First-principles data

[DFT (r2SCAN)] amorphous InGaZnO4 (cooled at 270 K/ps), Ga atom (with a share of the trapped electrons; neighbours O at 1.87, 1.89 and 1.96 Å; nearest metal In at 2.71 Å; 1.67 Å from the defect) at an O vacancy (charge 0; the missing O was bonded to 1 In and 2 Ga; nearest metals Ga at 1.7 Å, In at 2.0 Å, Ga at 2.1 Å, Ga at 3.0 Å and Zn at 3.3 Å) (remark: a learned potential made the glass): number of s electrons gained within the atom's sphere on introducing the defect = 0.08